First-principles data

According to MS2, CdSnS2 (P63mc, no. 186) has an effective mass of electrons of 0.34 mₑ.